Calculated properties

M11 run on ZnMg₅S₂Te₄ in No. 156 finished: theoretical band gap E_g = 6.9 eV
PET-MAD-S 1.6 (machine-learned potential) run on In₇As₂P₅ in No. 160 (remark: without LO-TO splitting) finished: highest-frequency Γ mode without LO–TO splitting = 329 cm⁻¹
DFT-PBEsol run on FrKF2 in R-3m, -2.4% biaxial strain in the (0001) plane finished: static ε_r = 8
DFT-r2SCAN run on AuRuF₆ in No. 148 (remark: not the ground state) finished: maximum spin magnetic moment on a single atom = 1.691 μB
DFT (LDA) run on TiAl2Si in I4/mmm finished: density of states N(E) averaged over approximately E_F ± 0.2 eV = 0.461 states/eV per atom, mean Fermi speed = 3.662 10⁵ m/s, Drude ħω_p (rms average over x, y and z) = 3.649 eV, intraband plasma frequency ω_p (E ∥ ab) = 3.558 eV, ω_p ∥ c = 3.824 eV, orientation-averaged ρλ product = 15.21 10⁻¹⁶ Ω m²
DFT-PBEsol run on Sc₆As₃Te₂Se in No. 12 finished: ΔE_f = -1.4 eV/atom
WC run on Mg2Zn2STe3 in Pm (remark: doubtful: it includes the strain energy of another functional's geometry) finished: ΔE_f = -0.6 eV/atom
PBE0-1/3+SOC run on Ag₃CuGe₂S₄Te₂ in No. 1 finished: mixing energy relative to Ag₂GeS₂Te and Cu₂GeS₂Te in the Imm2 structure = 3.006 meV per atom